First-principles data

PBE0-D3(BJ)//ωB97X-D3(BJ) predicts that the gas-phase dissociative ionization e⁻ + HfH(vinyl)3 → HfH(vinyl)2⁺ + C2H3 + 2 e⁻ (remark: not checked against measurements) has a thermochemical reaction threshold ΔE(0 K) of 9.83 eV.

DFT (LDA) gives HfO2 (Pca2₁) doped with Sn at 6.25% of the cation sublattice ((111) thin film under -2% biaxial strain, one quasirandom Hf30Sn2O64 supercell) (remark: not checked against measurements) a mean strain-clamped static permittivity, electronic plus ionic of 19.9, a film k value (static, out-of-plane, fixed strain) of 21.1, a tr(ε∞)/3 of 5.17, a low-frequency dielectric constant along [100], the long axis, at constant strain of 17.9, a static dielectric constant along b at fixed strain of 21.5 and an εc at fixed strain (static, polar axis) of 20.3.

RPBE//r2SCAN+rVV10 predicts that the reaction N-H* + Hf(NMe2)4 → N-Hf(NMe2)3* + HNMe2 (first ligand exchange) on β-phase Si3N4(10-10) with surface group densities of 4.5 nm⁻² (NH2) and 4.5 nm⁻² (NH) (slab model with a 1.32 nm² lateral cell) (remark: not checked against measurements) has an adsorption energy of the reactant before it reacts (negative values mean binding) of 1.06 eV, an energy change on going from the separated reactants to the separated products of 0.56 eV, an E_rxn at the most stable site found (separated products vs. separated reactants) of 0.40 eV, a pre-desorption reaction energy, from separated reactants to adsorbed products of 0.67 eV and a product desorption energy of -0.11 eV.

optB88-vdW//PBE0-D3(BJ) gives the gas-phase reaction Al(CH3CH(CH2)CH3)2(CH3O) → Al(CH3CH(CH2)CH3)(CH3O)(CH3) + CH3CHCH2 (remark: the same calculation in ωB97M-V missed its lab check) a ΔHr(T = 298 K) of 71.0 kJ mol⁻¹.

DFT (r2SCAN) predicts that aluminum-doped Hf0.5Zr0.5O2, monoclinic P21/c polymorph, 6.25% cation-site substitution, 1.56% of O sites vacant as compensation (film constrained in plane to the (111) net of the polar phase, biaxially strained by +1%, own lowest-energy orientation, alloy modeled by one Hf15Zr15Al2O63 SQS) (remark: not checked against measurements; the monoclinic phase is strongly distorted) has a smallest pseudocubic lattice constant of 5.057 angstrom, an intermediate pseudo-cubic cell parameter of 5.203 angstrom and a longest pseudocubic lattice parameter of 5.395 angstrom.

r2SCAN+rVV10 predicts that HBr on clean C54-TiSi2(001) (non-dissociative adsorption, θ = 0.64 nm⁻²) (remark: the thin slab distorts; the surface is metastable, as it has a lower form; at best metastable, as a reacted form is lower in r2SCAN+rVV10) has a closest bonding distance of adsorbate Br to surface Ti of 2.76 angstrom and a maximum adsorption-induced Br–H bond length change of 0.020 angstrom.

DFT-PBEsol gives a single Ag adatom on hydroxylated α-Al2O3(0001), with 15.3 bridging OH per nm² (unreacted with the surface) (remark: the same calculation in r2SCAN+rVV10 missed its lab check) an energy released on adsorbing a free atom from vacuum (positive if exothermic) of 0.45 eV.

LAK on r2SCAN geometries gives an In atom (neighbours O at 2.14, 2.16, 2.20, 2.25 and 2.45 Å; H at 1.80 Å; nearest metal Ga at 3.10 Å; 1.8 Å from the defect) at an O vacancy holding one H (charge -1; as H on metal; the missing O was bonded to 2 In and 1 Zn; nearest metals In at 2.0 Å, In at 2.1 Å, Zn at 2.7 Å, Zn at 3.5 Å and In at 3.6 Å) in low-density amorphous InGaZnO4 (5.53 g/cm³) (remark: such values missed their lab check, which had only other elements; a learned potential made the glass; it may ionize in a larger cell; metals trap two of the electrons, and in HSE06 such forms are almost never as stable as charge +1) a ¹¹⁵In nuclear quadrupole coupling constant (C_Q) of -234 MHz and an electric field gradient asymmetry parameter of 0.58.

RPBE//r2SCAN+rVV10 gives the reaction AsH3(g) → AsH2* + H* (dissociative adsorption) at neighbouring atoms of two dimers in one row (bare Ge and bare Ge) on clean Si(001)-2×1 (2.36 nm² cell) (remark: not checked against measurements; a state with two lone dangling bonds may have a lower, spin-polarized form) an energy of the product relative to the separated reactants of -0.83 eV.

r2SCAN+rVV10 gives the reaction O-H* + HfCp(NMe2)3 → O-Hf(NMe2)3* + CpH (first ligand exchange) on α-cristobalite SiO2(101) surface with a single-silanol density of 4.9 nm⁻² (slab model with a 1.63 nm² lateral cell) (remark: this method missed its lab check on barriers; a higher saddle may lie on the way; includes a rearrangement after desorption) an energetic span of the reaction path, desorption included (largest rise from any state to a later one) of 0.87 eV.

r2SCAN+rVV10//rev-vdW-DF2 predicts that Ru(PF3) adsorbed on Ru(0001) precovered with 5.9 P per nm² (1.02 nm² cell) (remark: the same calculation in rev-vdW-DF2 missed its lab check on clean surfaces; the surface itself rearranges; a bond is so stretched that an adsorbate may be little more than its pieces; a ligand is bound by another atom than usual) has a ΔΔE_ads vs. clean surface (positive = weaker binding) of -0.80 eV.

ωB97M-V/SMD//B3LYP-D4 gives the fifth transition state in the aqueous cleavage of the Si-O bond of SiF3-OB(OH)3⁻ (a cluster model of borosilicate glass) by H3PO4 (3 further explicit waters, etchant at 1 mol/L, associative path; at this point: Si-O breaks) a Wiberg bond index of the Si–O bond to the leaving group of 0.15, an IAO atomic charge at the Si centre of 1.98 e and an IAO charge on the leaving O of -0.73 e.

G0W0 from r2SCAN + r2SCAN+rVV10 relaxation energies predicts that Sn on Se's site in monoclinic As2Se3 (P21/c) (on the 4e site with 2 As neighbours at a mean 2.41 Å) (remark: a charge may not be stable; not converged with the cell's size; not checked against measurements) has a double donor level (2+/+) above Ev of 0.87 eV, a donor level (+/0) above Ev of 0.75 eV, an acceptor level (0/-) above Ev of 1.78 eV and a double acceptor level (-/2-) above Ev of 1.85 eV.

r2SCAN+rVV10 gives the reaction H2 → H* + H* (on the surface's metal atoms) on Cu(100), with half a layer of Cl in fourfold hollows (c(2×2)) (1.01 nm² of surface per supercell) a H-H distance at the transition state, for a bond that the reaction breaks of 1.28 angstrom and a lower bound on ν_imag of the transition state of 882 cm-1.

r2SCAN+rVV10 gives the etch step (*Ge)(*GeH)2GeH + H2O(g) + H2O(g) → (*Ge)(*GeH)GeH(OH) + *GeH2 + H2O(g) (H2O breaking the Ge-Ge chain bond, with a second H2O as the proton's relay) on (110) surface of germanium with every outermost atom terminated by a single hydrogen atom (simulation box with 1.36 nm² in-plane area) a ZPE correction to the activation energy from the adsorbed state of -0.06 eV, a ZPE correction to ETS (referenced to the separated reactants) of 0.05 eV, a change in zero-point energy on co-adsorption of the two molecules before they react of 0.11 eV and a zero-point energy correction to the reaction energy from separated reactants to separated products of 0.00 eV.

rev-vdW-DF2 gives the reaction CH2OH* → CH2* + OH* on Mo(321) a carbon-oxygen distance in the activated complex (bond being broken) of 1.91 angstrom, an imaginary frequency of the transition state (magnitude, rigid slab) of 416 cm-1, a net Bader charge of the adsorbate at the transition state of -0.65 e and a ZPE difference between transition state and initial state of -0.07 eV.